Calculated properties

At the DFT-r2SCAN level, F interstitial in amorphous Ga-Zn-O (Ga:Zn = 1:2) (site of a three-coordinate fluoride anion at charge -1, F bound to two Zn atoms at 1.99 and 2.12 Å and one Ga at 2.01 Å, Fermi energy at the conduction band edge, with respect to ½F2) (remark: a learned potential made the glass; not checked against measurements; one site in one model) shows an energy required to form the defect in charge state -1 of -3.25 eV.

According to rev-vdW-DF2//r2SCAN+rVV10, the reaction O-H* + MoO2Cl2 → O-MoO2Cl* + HCl at a full inhibitor layer of 3-hexyne (bound by hexyne + H* → C6H11*; 2.5 per nm²) on amorphous HfO2 with 6.7 OH per nm² (1.19 nm² cell) (remark: not checked against measurements; one patch of a glass that a learned potential made) has an E(separated products) − E(separated reactants) of 0.46 eV.

According to DFT-r2SCAN, C on Si's site next to interstitial Na in α-quartz SiO2 in P3221 (charge +1) (remark: such values missed their lab check) has an initial-state O 1s core-level shift ΔEB with respect to the perfect crystal for the atom at 2.9 Å from the defect centre of 1.31 eV, an initial-state O 1s core-level shift ΔEB with respect to the perfect crystal for the atom at 3.0 Å from the defect centre of 1.15 eV, an initial-state O 1s core-level shift ΔEB with respect to the perfect crystal for the atom at 3.3 Å from the defect centre of 1.26 eV, an initial-state Si 2p core-level shift ΔEB with respect to the perfect crystal for the atom at 3.4 Å from the defect centre of 1.05 eV, an initial-state O 1s core-level shift ΔEB with respect to the perfect crystal for the atom at 3.5 Å from the defect centre of 1.25 eV and an initial-state Si 2p core-level shift ΔEB with respect to the perfect crystal for the atom at 3.7 Å from the defect centre of 0.94 eV.

At the r2SCAN+rVV10 level, the reaction P-O + H2O → P-OH + H-O of one molecule with one P-O bond in amorphous Si28B6P4O75 (BPSG, 3 B : 2 P : 14 Si) (unreacted molecule beside a typical bond of length 1.56 Å, where the P under attack has 4 O neighbors and the departing O has 1 P and 1 Si, at 151° to the bond) (remark: the glass is a bond-switching model; other bonds change too) shows a Bader charge on P at the site of attack of 3.79 e, a Bader effective charge of the departing O atom of -1.60 e, a Bader charge of the oxygen from the molecule of -1.41 e and an AIM charge on the hydrogen atom being transferred of 0.70 e.

At the r2SCAN-D4//ωB97X-D3(BJ) level, the gas-phase dissociative electron attachment e⁻ + Mo(NtBu)2H2 → Mo(NtBu)2H + H⁻ (remark: not checked against measurements) shows a thermochemical reaction threshold ΔE(0 K) of 2.36 eV.

According to RPBE, GaAs in F-43m (under a constant hydrostatic pressure of 4 GPa, in tension along [111], other stresses relaxed, stress and strain counted from the hydrostatic state) has a σ_true (tension, ε = 15%) of 13.8 GPa, a σ_true (tension, ε = 17.5%) of 14.1 GPa and a σ_true (tension, ε = 20%) of 13.7 GPa.

According to HSE06 on r2SCAN geometries, an O atom (bonded to 2 In, 1 Ga and 1 Zn; 3.97 Å from the defect) at interstitial H (charge +1; as a hydroxyl; nearest metals Zn at 2.4 Å, Zn at 2.6 Å, In at 2.7 Å, In at 2.9 Å and Zn at 3.0 Å) in amorphous InGaZnO_x (In/Ga/Zn molar ratio 5/1/6) (remark: such values missed their lab check; a learned potential made the glass) has a ¹⁷O QCC (C_Q) of -2.46 MHz.

According to r2SCAN+rVV10, AlN(10-10), with one OH on each top Al and one H on each top N, after adsorbing 8.6 HF per nm² (0.93 nm² surface cell) (remark: a rebuilt layer, which a real surface needn't reach; the starting surface has a lower form) has an energy of the highest occupied electronic state in the slab's upper half, with the vacuum level at zero of -5.12 eV and a lowest empty level of the top half of the slab, measured from vacuum of -0.67 eV.

According to B3LYP-D4/C-PCM, the first transition state in the aqueous cleavage of the Si-O bond of SiF3-OB(OH)3⁻ (a cluster model of borosilicate glass) by water (3 further explicit waters, in pure water, associative path; at this point: Si-O forms) has a Si–O distance to the leaving group of 1.569 Å, a magnitude of the imaginary wavenumber of 101 1/cm, a forming Si–O bond distance of 2.472 Å and an angle between the forming bond and the leaving-group bond of 85 deg.

At the r2SCAN on r2SCAN+rVV10 geometries level, substitutional nitrogen at the O site in the 180° polarization domain wall lying on (010) in Pca2_1 HfO2 (3-coordinate O site, defect at (0.25, 0.75, 0.25) of the nonpolar prototype cell, charge state -1, one per 106 Å² of a wall that preserves the tetragonal pattern and polar-layer registry and moves with each O staying in its cation tetrahedron) (remark: not checked against measurements) shows a domain-wall motion barrier without the defect, for the same wall area of 0.560 eV.

According to LAK on r2SCAN geometries, an O atom (bonded to 1 In and 3 Zn at 2.01 to 2.30 Å) in a-InZnO (In:Zn = 1:1) (defect-free, melt-quenched sample 2) (remark: such values missed their lab check; a learned potential made the glass) has a ¹⁷O QCC (C_Q) of 2.97 MHz.

According to DFT-r2SCAN, wurtzite AlN in which Be replaces 6.25% of the cations and 2.08% of the N sites are left vacant for charge compensation (fully relaxed, one Al45Be3N47 SQS, uniform switching through the layered hexagonal (P6_3/mmc) structure) (remark: not checked against measurements) has a polarisation switching barrier of 195.0 meV per formula unit, an energy of the switched state referenced to the as-built state, dopants staying on the same sites of -0.7 meV per formula unit and a ferroelectric polarization Ps along c, half of the total reversal 2P_s of 130.0 μC/cm².

According to PBE0-D3(BJ), the gas-phase reaction RhF4 → RhF3 + F (remark: not checked against measurements) has an enthalpy of reaction at 298 K of 269.7 kJ mol⁻¹ and a molar reaction entropy at 298 K, 1 bar of 146 J/(mol K).

According to PBEsol on rescaled r2SCAN geometries, an unsupported 0.44-nm-thick nanosheet with (112) faces, made of NbP in I41md ([11-1] transport at 300 K, 4 atomic planes, top and bottom surfaces differ, upper one terminated by Nb) (remark: not checked against measurements; very sensitive to the Fermi level) has a ballistic conductance per unit width G/W of 0.364 G₀/nm, an area-specific ballistic conductance G_bal/A of 0.0650 ×10¹⁵ S/m², a ratio of ballistic conductance per cross-sectional area to that of the bulk of 1.69 and a conductivity ratio σ/σ_bulk assuming equal, constant relaxation times of 1.11.

At the HSE06 on r2SCAN geometries level, an O atom (bonded to 1 In, 2 Ga and 1 Zn; 3.58 Å from the defect) at interstitial H (charge +1; as a hydroxyl; nearest metals Ga at 2.3 Å, Ga at 2.5 Å, In at 3.2 Å, Ga at 3.4 Å and In at 3.5 Å) in amorphous InGaZnO4 quenched at 270 K/ps (remark: such values missed their lab check; a learned potential made the glass; includes a lasting rearrangement of the glass) shows a ¹⁷O QCC (C_Q) of -1.49 MHz.

At the optB88-vdW//rev-vdW-DF2 level, breakdown of CCHC(C)CO already adsorbed on ruthenium (10-11) into CCHCC* and CO* (remark: not checked against measurements) shows a reaction energy for separately adsorbed reactants and products of -0.61 eV.